Zr<sub>2</sub>Hf<sub>2</sub>RbN<sub>5</sub> (#166) | r2SCAN+rVV10 | crystallographic density D<sub>x</sub>: 8.63 g/cm³ | energy above the convex hull of competing phases: 16 meV per atom | cohesive energy: 6.79 eV atom⁻¹ | DOS at E<sub>F</sub>: 0.15 per eV per atom
Ti4Ge2C3 (P-3m1) | r2SCAN | crystallographic density D<sub>x</sub>: 5.51 g/cm³ | energy above the convex hull of competing phases: 125 meV per atom | cohesive energy: 6.21 eV atom⁻¹ | DOS at E<sub>F</sub>: 0.30 per eV per atom
W<sub>2</sub>Ba<sub>3</sub>O<sub>9</sub> (#167) | r2SCAN+rVV10 | crystallographic density D<sub>x</sub>: 7.51 g/cm³ | energy above the convex hull of competing phases: -12 meV per atom | cohesive energy: 6.49 eV atom⁻¹
Li2Mg2O3 (R-3m) | r2SCAN | crystallographic density D<sub>x</sub>: 3.04 g/cm³ | energy above the convex hull of competing phases: 28 meV per atom | cohesive energy: 4.68 eV atom⁻¹
Rh<sub>2</sub>NaO<sub>4</sub> (#59) | r2SCAN | crystallographic density D<sub>x</sub>: 5.47 g/cm³ | energy above the convex hull of competing phases: 55 meV per atom | cohesive energy: 4.48 eV atom⁻¹ | DOS at E<sub>F</sub>: 0.33 per eV per atom
CdW<sub>8</sub>Nb (#12) | r2SCAN | crystallographic density D<sub>x</sub>: 16.90 g/cm³ | energy above the convex hull of competing phases: 55 meV per atom | cohesive energy: 7.10 eV atom⁻¹ | DOS at E<sub>F</sub>: 0.45 per eV per atom
LiCa2IBr2ClF (P-1) | r2SCAN+rVV10 | crystallographic density D<sub>x</sub>: 2.92 g/cm³ | cohesive energy: 4.05 eV atom⁻¹
BiCuK<sub>2</sub> (#63) | r2SCAN | crystallographic density D<sub>x</sub>: 4.27 g/cm³ | energy above the convex hull of competing phases: 71 meV per atom | cohesive energy: 2.28 eV atom⁻¹